## interstitial C near the interface of SiO2 on the polar faces of 4H-SiC (model 3), 1.5 Å into the 4H-SiC from interface 1, the Si face, (0001), of 4H-SiC against SiO2, bonded to 2 C + 1 Si at charge +2, bonded to 1 C + 3 Si at charge -2
HISS results
remark: one site in one model; its depth differs with its charge; the same calculation in HSE06 missed its lab check
spacing of the (q/q−1) and (q+1/q) charge transition levels, U_eff = ε(q/q−1) − ε(q+1/q), at q = -1: 0.77 eV

## 4H-carborundum, Ti$_\text{Si}$-V$_\text{C}$ associate, 4H polytype, charge +2, on the C site with 4 Si at 1.88 to 1.90 Å and the Si site with 4 C at 1.88 to 1.89 Å, atom: Ti with 3 C at 1.99 to 2.04 Å, part of the defect
r²SCAN ΔSCF results
remark: such values missed their lab check, which had only other elements
ΔE$_{B}$(Ti 2p) relative to Ti_Si (q = 0): 1.33 eV
initial-state Ti 2p binding-energy shift with respect to the Ti_Si defect with charge 0: 1.66 eV
final-state contribution to the Ti 2p core-level shift relative to Ti on the Si site in charge state 0: -0.33 eV

## InP (space group F-43m) doped with 3.1×10²⁰ cm⁻³ Pb occupying 1.56% of the In sublattice, regular array of uncharged dopant atoms, r2SCAN+rVV10-optimized cell of the undoped host, spin-orbit effects omitted
LAK on r²SCAN geometries results
remark: not checked against measurements
mean energy of the minority-spin Pb s level in the conduction band (above the valence band edge): 1.67 eV
bottom of the minority-spin Pb s level in the conduction band (above the valence band edge): 1.58 eV
top of the minority-spin Pb s level in the conduction band (above the valence band edge): 1.72 eV
filling of the minority-spin Pb s level in the conduction band: 0.0 %
share on Pb of the minority-spin Pb s level in the conduction band: 27 %

## MoCl$_{5}$ adsorption on clean P6_3mc ZnO(10$\bar{1}$0), 0.75 intact molecules per nm²
r²SCAN+rVV10 results
remark: a bond of the surface opens
length of the shortest adsorbate-to-surface Cl-Zn bond: 2.24 Å
length of the shortest adsorbate-to-surface Mo-O bond: 1.85 Å
maximum adsorption-induced Mo–Cl bond length change: 0.367 Å

## monoclinic HfO2 (P21/c), interstitial H next to interstitial O, net spin 1 μB at charge -2 and 0 μB at charge -3, in a metastable form at charge -3
HSE06 results
remark: one charge is never the lowest (negative U); the pair isn't bound at some charges
mass-weighted structural difference ΔQ = (Σ m$_{i}$ ΔR_i²)^½ between charge states -2 and -3: 9.98 amu^½ Å
maximum ionic displacement between the -2 and -3 charge states: 1.02 Å

## the aqueous cleavage of the Si-Si bond of Si(OH)2-Si on an edge of a ten-atom cage cut from silicon and capped with H, as on a (100) face (a cluster model of silicon) by water (helped by H3PO4), 3 further explicit waters, etchant at 1 mol/L, associative path
ωB97M-V/SMD//B3LYP-D4 results
remark: this method missed its lab check
electronic energy of the pre-reaction complex with respect to the separated reactants: -44.3 kJ/mol
E$_{el}$(TS1, Si-O formation) − E$_{el}$(separated reactants): -2.1 kJ/mol
ΔE$_{el}$ (separated reactants → INT1 adduct): -5.8 kJ/mol
second-TS electronic energy referenced to the separated reactants, Si-Si breaks and H transfer: 24.7 kJ/mol
electronic energy of the second intermediate (bond cleaved, new group on the central atom) relative to the separated reactants: 11.0 kJ/mol
electronic energy ΔE of the third TS (transfer of H) measured from the isolated reactants: 18.2 kJ/mol

## amorphous Al2O3 on amorphous SiO2, Al atom (bonded to 4 O at 1.71 to 1.86 Å; 2.8 Å from the defect's centre; 0.7 Å into the amorphous Al2O3 from the interface) at an O vacancy (charge +2; 0.5 Å into the amorphous Al2O3 from the interface) in a stack
PBEsol ΔSCF on HSE06 geometries results
remark: atoms' shifts narrowly missed their lab check; one small model of the interface; includes a wider rearrangement of the stack; the frozen core made Al's shifts 12% off in test molecules
Al 2p BE shift vs. the same atom without the defect: 1.20 eV
Al 2p ΔBE, initial-state part (with defect minus without, same atom): 1.27 eV
final-state contribution to the Al 2p core-level shift relative to the same atom without the defect: -0.07 eV

## a-InZnO (In:Zn = 2:1), O atom (bonded to 3 In and 1 Zn at 2.05 to 2.36 Å), defect-free, melt-quenched sample 5
r²SCAN results
remark: such values missed their lab check; a learned potential made the glass
¹⁷O quadrupolar coupling constant C_Q: -2.21 MHz
η$_{Q}$: 0.64